[the mean of r²SCAN and BEEF-vdW] O2 on a monolayer of Rh on Ir(111), with oxygen at 1/2 ML: O₂ dissociation energy barrier ΔE‡ = 0.34 eV, adsorption energy of dissociatively adsorbed O₂ = -1.83 eV, work function before O₂ adsorption = 6.39 eV
[BEEF-vdW (Quantum ESPRESSO)] O₂ on O-precovered Ir(111) (θ_O = 3/8 ML, O adjacent to the pair): O₂ dissociation energy barrier ΔE‡ = 0.13 eV, adsorption energy of dissociatively adsorbed O₂ = -1.68 eV, work function before O₂ adsorption = 6.31 eV